DFT results

[transition-state theory on HSE06-D3(BJ)//r2SCAN+rVV10] otherwise H-covered Si(110), reaction SiH2Cl2(g) → SiH2Cl* + Cl* (dissociative adsorption) at two top atoms that face each other across a trough (bare Si and bare Si), 1.25 nm² cell (remark: r2SCAN+rVV10 missed its lab check on barriers; a lower path may exist): base-10 logarithm of the rate constant (s⁻¹) at 800 °C, with the adsorbed state as the initial state = 10.0, base-10 logarithm of the rate constant (s⁻¹) at 1000 °C, with the adsorbed state as the initial state = 10.3
[r2SCAN+rVV10] a parallel bilayer of GaS sliding from AbbA BccB to AbbA CaaC stacking, under a vertical pressure of 8 GPa, sites lettered from the bottom, anions in capitals (remark: this method missed its lab check): shear domain wall width (Frenkel-Kontorova model) = 1.98 nm
[ωB97X-D3(BJ)] reactant complex of the gas-phase protolysis Nb((CH3)3CN)(N(CH3)2)3 + N2H4 → Nb((CH3)3CN)(N(CH3)2)2(NH2NH) + HN(CH3)2, singlet: H–N distance (bond formed in the reaction) = 2.13 Å, H-N MBO (bond formed on reaction) = 0.03
[RPBE on rescaled rev-vdW-DF2 geometries] TiN(100) surface with one N atom 4.3 Å below it replaced by Nb, Nb relaxes off the site (remark: the same calculation in rev-vdW-DF2 missed its lab check on pure metals): substitutional formation energy of Nb on the N site relative to bulk Nb and NH₃(g) − 3/2 H₂ = 9.84 eV
[DFT-HSE06] HfZrO4 (space group Pc), C on O's site next to N on O's site, polar orthorhombic phase, Hf and Zr in alternate (001) planes, charge 0, spin 1/2, on the O site with 2 Hf and 2 Zr at a mean 2.19 Å and the O site with 2 Hf and 2 Zr at a mean 2.19 Å, about C1 symmetry, nucleus: Hf with 6 O at 2.03 to 2.39 Å and 1 C at 2.60 Å, 2.6 Å from the atom with the most spin (remark: the isotropic part lacks core polarization): ¹⁷⁷Hf Fermi contact hyperfine interaction = 33.7 MHz, dipolar ¹⁷⁷Hf hyperfine coupling constant T (A∥ = a_iso + 2T) = 6.19 MHz
[DFT-PBEsol] β-phase Si₃N₄ (0001) surface with areal densities of 6.0 NH₂/nm² and 6.0 NH/nm², band of the Si-N stretch of NH2 bonded to Si (2 modes per cell) at the reacting site after the step N-H* + Mo(NtBu)2(NMe2)2 → N-Mo(NtBu)2(NMe2)* + HNMe2, 1.5 nm² cell (remark: such values missed their lab check in r2SCAN+rVV10; the product may have lower forms): harmonic vibrational frequency (intensity-weighted average) = 835 cm-1
[DD-PBE0 on HSE06 geometries] 4H-SiC (space group P63mc), C on Si's site next to interstitial C, 4H polytype, charge +1, spin 1/2, on the quasi-cubic site of Si, about Cs symmetry, nucleus: Si with 4 C at 1.87 to 1.89 Å, 2.75 Å from the atom with the most spin, mean of 2 alike (remark: the isotropic part lacks core polarization): isotropic ²⁹Si hyperfine parameter A_iso = -57.3 MHz, A_dip(²⁹Si) (A∥ = A_iso + 2A_dip) = -4.91 MHz
[DFT-r2SCAN] amorphous oxide of Ga and Zn in the atomic ratio 2:1, O atom (bonded to 3 Ga at 1.89 to 1.92 Å), defect-free, quenched sample 3 (remark: such values missed their lab check; a learned potential made the glass): ¹⁷O quadrupole coupling C_Q (eQV_zz/h) = 5.94 MHz, asymmetry parameter η of the electric field gradient tensor = 0.29
[r2SCAN+rVV10 on r2SCAN geometries] extra Ir atom in OSG (SiCOH) in which one quarter of the bridges are CH₂, charge +1, mean over cells (remark: not checked against measurements; the glass is a bond-switching model; a saddle is unconfirmed; a lower path may be missing): diffusion barrier for 10 Å of travel starting at the global-minimum site = 4.04 eV
[DFT-HSE06] bixbyite In2O3 (space group Ia-3), Te on O's site, net spin 1 μB at charge +3 and 0 μB at charge +2, in a metastable form at charge +3 (remark: it has rearranged away from the named sites; one charge is never the lowest (negative U); such energies were too low in their lab check): vertical transition energy for radiative electron capture, initial charge state +3 = 0.78 eV
[RPBE] substitutional Co on the Sc sublattice at the Σ11 (113)[11̄0] symmetric tilt boundary in L12 Al₃Sc, 0.9 solute atoms per nm² (remark: not checked against measurements): segregation energy from the same sort of site in bulk Al₃Sc (negative if bound) at the most stable site = -0.87 eV
[PBEsol ΔSCF on r2SCAN+rVV10 geometries] clean α-Al₂O₃(11̄02) slab, Cl atom (bonded to Al of the surface; accepting an H bond from O) of reacted HCl (split into Cl (on Al) and H (on O)), coverage 0.82 per nm² (remark: its lab check passed, but had no case like this; other products may be lower): Cl 2p3/2 core ionization energy (relative to the vacuum level of the surface with no adsorbate, calibrated using one experimental peak) = 203.68 eV